Calculated properties

Formula & Space group & System & Method & Result \\
\hline
Ag3CuRu2 & Amm2 & +0.75% biaxial strain in the (001) plane & r2SCAN meta-GGA & longest distance from Ru to its first shell of neighbours 2.955 Å; strain normal to the (001) plane -0.723 % \\
Ru4NiCu3Al8 & No. 38 & - & r2SCAN meta-GGA & longest distance from Ru to its first shell of neighbours 3.055 Å \\
Nb3Mo2Ru & No. 65 & - & r2SCAN meta-GGA & longest distance from Ru to its first shell of neighbours 2.784 Å \\
TiRuSi & No. 62 & - & r2SCAN meta-GGA & longest distance from Ru to its first shell of neighbours 2.408 Å \\